Simulation summary

When RhSnTe (P21/c) is calculated with DFT (r2SCAN), the rms vibrational amplitude of rhodium along a single axis at T = 0 K is 0.033 Å, the rms vibrational amplitude of tin along a single axis at T = 0 K is 0.035 Å and the rms vibrational amplitude of tellurium along a single axis at T = 0 K is 0.034 Å.